DFT results

Within r2SCAN+rVV10, rhombohedral SnGe7Te8 (R3m, rhombohedral) is found to have an ε(0) of 82.6.
rhombohedral MoTeO6 (R-3, rhombohedral) was studied in HSE, where its ε(0) equals 59.2.
Within r2SCAN, with HSE06's ε∞, Gd2MoO6 (C2/c) is found to have an ε(0) of 17.9.
orthorhombic V2O5 (Fdd2, orthorhombic) was studied in r²SCAN, where its ε(0) equals 6.2. As measured, V2O5 (Pmmn) has a static permittivity of 13.8.
rhombohedral Ba3W2O9 (R-3c, rhombohedral) was studied in r²SCAN, where its ε(0) equals 17.6.
orthorhombic LaAl2N3 (Cmc2_1, orthorhombic) was studied in r²SCAN, where its ε(0) equals 20.9.
rhombohedral V3MoO6 (R3, rhombohedral) was studied in r2SCAN+U, with HSE06's ε∞, where its ε(0) equals 16.3.
triclinic Sr4BeSi3B2O14 (P1, triclinic) was studied in r²SCAN, where its ε(0) equals 8.3.
Within r²SCAN, monoclinic HfTi2GeO8 (C2, monoclinic) is found to have an ε(0) of 24.1.
Within r²SCAN, Cs2HfWB2O9 (C2221) is found to have an ε(0) of 8.1.
orthorhombic Cs3ReO5 (P2_12_12_1, orthorhombic) was studied in r2SCAN0, where its ε(0) equals 7.2.
Within HSE, rhombohedral Gd7ScW12O48 (R3, rhombohedral) is found to have an ε(0) of 6.2.